DFT results

At the r2SCAN level, neutral calcium on the antimony site (Ca_Sb) in Ca2Pt3Sb in R-3m (cell size N_atoms = 24) shows an average outward movement of the atoms coordinating the defect site of 0.030 angstrom and a maximum host-atom displacement of 0.056 angstrom.